r2SCAN run on trigonal As2Hg (P-3m1) finished: magnetic moment = 0.00 μB/atom
r²SCAN+rVV10 run on La8GeAs5 (I-4) finished: formation energy = -1.46 eV/atom
r²SCAN+rVV10 run on CuGaSnSe4 (I-4) finished: formation energy = -0.50 eV/atom
r2SCAN run on monoclinic AuCoSe4 (P2/m) finished: theoretical band gap = 0.00 eV
r2SCAN run on chalcopyrite As2MgSn, (110)-oriented surface finished: ionization potential = 5.42 eV
r2SCAN run on tetragonal indium bismuthide (P4/nmm) finished: density = 8.50 g/cm³, energy above competing phases = 59 meV/atom, cohesive energy = 2.37 eV/atom, states at Fermi level = 0.25 per eV per atom
r2SCAN run on YIn(AsO4)2 (I-4m2) finished: formation energy = -2.08 eV/atom
r2SCAN run on monoclinic Co2CuFe8 (C2/m), (40-1)-oriented surface finished: surface energy = 2.59 J/m2
HSE06 run on monoclinic In2Te6Zr3 (C2/m) finished: theoretical band gap = 0.00 eV
r2SCAN run on rhombohedral Li8O6Ti (R-3) finished: density = 2.70 g/cm³, energy above competing phases = 15 meV/atom, cohesive energy = 4.62 eV/atom
r2SCAN run on rhombohedral KScTe2 (R-3m) finished: relative energy of the chalcopyrite form = 187 meV per atom
r2SCAN run on tetragonal Ga3K (I-4m2), (112)-oriented surface finished: surface energy = 0.59 J/m2